Th5CoSb3 [P63/mcm]
functional: r²SCAN+rVV10
bulk modulus K: 87 GPa

V$_2$Mg$_2$CuO$_8$ [P2$_1$/c]
functional: r²SCAN+U, with HSE06's ε∞
ε$_s$: 9.1

Zr$_2$HfC$_2$ [Fddd]
functional: r2SCAN meta-GGA
shear modulus: 115 GPa
E-modulus: 282 GPa

aluminum antimonide (AlSb)
functional: AMSET without the carriers' screening of phonons (r²SCAN's bands fitted to HSE06's, with spin-orbit coupling)
S (AMSET, p = 10¹⁹ cm⁻³, T = 600 K): 347 μV/K
intrinsic hole–polar-phonon scattering rate at 600 K: 22.1 per ps
relative contribution of polar optical phonons to hole scattering in the pure crystal at 600 K: 81 %
AMSET electrical conductivity at 600 K for a hole concentration of 10¹⁹ cm⁻³: 147 S/cm

ordered Sr$_{0.5}$Ca$_{0.5}$AlSiN$_3$ [P1], (011) slab
functional: r²SCAN+rVV10
surface energy γ: 1.99 J m⁻²

ordered CdSnAs$_{1.5}$P$_{0.5}$ [C2]
functional: r²SCAN+rVV10
V/N: 27.2 A^3/atom

DyLiOSe [P4/nmm]
functional: HSE06 hybrid DFT
remark: 4f levels left out
calculated band gap: 3.50 eV

CdPd$_3$Zr$_2$ [P4mm]
functional: r2SCAN meta-GGA
shear modulus: 48 GPa
E-modulus: 130 GPa